Simulation summary

Crystal & Space group & System & Theory & Remark & Result \\
\hline
PdTi & - & film, in (100) orientation,, ca. 11 Å thick, outermost palladium exchanged for platinum & DFT-HSE06 & - & density of states within about 0.2 eV of the Fermi level 0.659 states/eV per atom \\
Al$_4$Rh$_5$Zr(101) surface & P4/mmm, #123 & d$_{slab}$ = 8.7 Å & HISS & - & density of states within about 0.2 eV of the Fermi level 0.252 states/eV per atom \\
InSrN & - & film, in (100) orientation,, thickness: approx. 10 Å, indexing: ordered cell, substitution: Ag for outermost In & rev-vdW-DF2 & - & density of states within about 0.2 eV of the Fermi level 0.671 states/eV per atom \\
AgAuHf(110) surface & P4/mmm, #123 & d$_{slab}$ = 5.0 Å & DFT-PBEsol & - & density of states within about 0.2 eV of the Fermi level 0.614 states/eV per atom \\
GaZnAu$_2$Sr(100) surface & I-4m2, #119 & d$_{slab}$ = 6.4 Å & DFT-r2SCAN & doubtful & density of states within about 0.2 eV of the Fermi level 0.430 states/eV per atom \\
Cu$_9$Ag(100) surface & C2/m, #12 & d$_{slab}$ = 4.0 Å & DFT-r2SCAN & doubtful & density of states within about 0.2 eV of the Fermi level 0.373 states/eV per atom \\
Al$_2$NiTi(11-20) surface & P3m1, #156 & d$_{slab}$ = 7.0 Å & HISS & - & density of states within about 0.2 eV of the Fermi level 0.437 states/eV per atom \\
La3FeC3 & Cmcm & (100) surface, 8.6 Å film & HSE03 & - & density of states within about 0.2 eV of the Fermi level 0.336 states/eV per atom; spin polarisation near the Fermi level 57.87 %; largest spin moment on one atom 1.833 μB \\
AlInBSb$_3$(010) surface & Imm2, #44 & d$_{slab}$ = 6.2 Å & DFT-PBEsol & - & density of states within about 0.2 eV of the Fermi level 0.200 states/eV per atom \\
Zn$_4$Sc$_3$Si$_2$(10-10) surface & P-62m, #189 & d$_{slab}$ = 5.6 Å & r2SCAN+D3(BJ)-ATM & - & density of states within about 0.2 eV of the Fermi level 0.449 states/eV per atom \\
Pd$_8$NbTi$_2$(001) surface & C2/m, #12 & d$_{slab}$ = 12.0 Å & DFT-HSE06 & - & density of states within about 0.2 eV of the Fermi level 0.432 states/eV per atom \\
MoZr$_2$HfC$_4$ & R3m, #160 & - & DFT-PBEsol & - & density of states within about 0.2 eV of the Fermi level 0.249 states/eV per atom; shear modulus (Hill average) 188.1 GPa; Young's modulus (Hill average) 457.5 GPa; elastic constant C11 506.9 GPa; elastic constant C12 132.0 GPa; elastic constant C13 162.6 GPa \\
Ba3Sr & P-6m2 & (11-20) surface, 8.6 Å film & DFT-HSE06 & doubtful & density of states within about 0.2 eV of the Fermi level 1.130 states/eV per atom \\
CaLa2O2 & I4/mmm & (101) surface, 12.0 Å film & DFT-PBEsol & - & density of states within about 0.2 eV of the Fermi level 0.991 states/eV per atom \\
AgYLaCa(110) surface & P4mm, #99 & d$_{slab}$ = 12.8 Å & optB88-vdW & - & density of states within about 0.2 eV of the Fermi level 1.135 states/eV per atom \\
Pt$_2$GeSi$_2$ & P2$_1$/m, #11 & - & r2SCAN+SOC & - & density of states within about 0.2 eV of the Fermi level 0.304 states/eV per atom \\
Nb$_4$N$_5$(100) surface & I4/m, #87 & d$_{slab}$ = 10.2 Å & DFT-r2SCAN & - & density of states within about 0.2 eV of the Fermi level 0.301 states/eV per atom \\
ZnRh$_2$Mo(110) surface & P4/mmm, #123 & d$_{slab}$ = 3.9 Å & r2SCAN+rVV10 & - & density of states within about 0.2 eV of the Fermi level 1.151 states/eV per atom \\
MnRuNiGa & F-43m & - & PBEsol+SOC & - & density of states within about 0.2 eV of the Fermi level 0.624 states/eV per atom; largest spin moment on one atom 3.161 μB; largest orbital moment on one atom, in size 0.032 μB \\
Bi$_3$La(100) surface & I4/mmm, #139 & d$_{slab}$ = 11.8 Å & DFT-HSE06 & - & density of states within about 0.2 eV of the Fermi level 0.448 states/eV per atom \\
SnPd$_2$Ca & - & film, in (100) orientation,, approximately 8 Å thick, indexed in the unit cell of the ordered structure & DFT-r2SCAN & - & density of states within about 0.2 eV of the Fermi level 0.529 states/eV per atom \\
Mo$_2$W$_3$Ta$_3$(100) surface & Immm, #71 & d$_{slab}$ = 8.0 Å & vdW-DF3-opt2 & - & density of states within about 0.2 eV of the Fermi level 1.027 states/eV per atom \\
CuNiIrBa(11-20) surface & R3m, #160 & d$_{slab}$ = 4.2 Å & DFT-PBEsol & - & density of states within about 0.2 eV of the Fermi level 1.058 states/eV per atom; spin polarisation near the Fermi level -51.04 %; largest spin moment on one atom 0.384 μB \\
NbSe$_4$ & P4/mcc, #124 & - & DFT-HSE06 & - & density of states within about 0.2 eV of the Fermi level 0.209 states/eV per atom \\
NbTa$_2$TiC$_4$ & P4mm, #99 & - & HSEsol & - & density of states within about 0.2 eV of the Fermi level 0.286 states/eV per atom \\
Al$_5$Cu(101) surface & P4/mmm, #123 & d$_{slab}$ = 8.2 Å & vdW-DF3-opt2 & - & density of states within about 0.2 eV of the Fermi level 0.374 states/eV per atom \\
ordered Sc$_{0.6}$Ga$_{0.4}$N & - & film, in (001) orientation,, roughly 8 Å in thickness, a {110} face of the cubic parent, outermost nitrogen substituted with phosphorus & optB88-vdW & - & density of states within about 0.2 eV of the Fermi level 0.238 states/eV per atom \\
Ga$_4$In$_5$Zn(100) surface & C2/m, #12 & d$_{slab}$ = 8.4 Å & SG4 & doubtful & density of states within about 0.2 eV of the Fermi level 0.499 states/eV per atom \\
Nb$_2$TaAs(110) surface & I-4, #82 & d$_{slab}$ = 14.5 Å & BEEF-vdW & - & density of states within about 0.2 eV of the Fermi level 0.817 states/eV per atom \\
Ni$_2$CoSi$_6$(100) surface & C2/m, #12 & d$_{slab}$ = 7.6 Å & DFT-r2SCAN & - & density of states within about 0.2 eV of the Fermi level 0.238 states/eV per atom \\
MoW$_4$Ta$_3$(110) surface & P4/mmm, #123 & d$_{slab}$ = 9.0 Å & r2SCAN+SOC & doubtful & density of states within about 0.2 eV of the Fermi level 0.652 states/eV per atom \\
Rh$_2$Ir(001) surface & I4$_1$/amd, #141 & d$_{slab}$ = 17.1 Å & DFT-HSE06 & - & density of states within about 0.2 eV of the Fermi level 0.925 states/eV per atom \\